{"compound": "cubic Ir", "space_group": "No. 225", "system": "decohesion at a (111) layer of molybdenum atoms substituting for iridium, Mo coverage 3.91 atoms nm⁻² or 1 per 4 primitive 1×1 cells, no net cell charge, cleavage through a 2.22 Å interlayer gap", "method": "r2SCAN meta-GGA", "unrelaxed W_sep at large separation [J/m²]": 5.420}
{"compound": "TaN", "space_group": "P-6m2", "system": "cleavage through a sheet of interstitial O in the (10-10) plane, WC-type structure, 2.95 O per nm² or 1 per 4 primitive cells of the plane, neutral cell, cut between atomic planes 1.70 Å apart, with N outermost on one side and Ta on the other", "method": "r2SCAN meta-GGA", "remark": "r2SCAN probably overstates the clean faces' magnetism", "unrelaxed W_sep at large separation [J/m²]": 5.591}
{"compound": "cubic Ge", "space_group": "No. 227", "system": "decohesion at a (111) layer of tin atoms substituting for germanium, Sn coverage 1.79 atoms nm⁻² or 1 per 4 primitive 1×1 cells, no net cell charge, cleavage through a 2.46 Å interlayer gap", "method": "r2SCAN meta-GGA", "rigid-body separation energy E_sep at a crack opening of 0.25 Å [J/m²]": 0.184, "rigid-body separation energy E_sep at a crack opening of 0.45 Å [J/m²]": 0.478, "rigid-body separation energy E_sep at a crack opening of 0.6 Å [J/m²]": 0.723, "rigid-body separation energy E_sep at a crack opening of 0.65 Å [J/m²]": 0.805, "rigid-body separation energy E_sep at a crack opening of 0.9 Å [J/m²]": 1.200, "rigid-body separation energy E_sep at a crack opening of 1.4 Å [J/m²]": 1.837}